Calculated properties

PBEsol+DMFT predicts that GaMgNbOs [#216] has a largest paramagnetic-state d-shell local moment at long times of 0.000 μB and a maximum equal-time d-shell moment of 1.694 μB.
LDA gives HfTa2SiGe [Pmc21] an electronic DOS in a window of about ±0.4 eV centered on the Fermi energy of 0.330 states/eV per atom.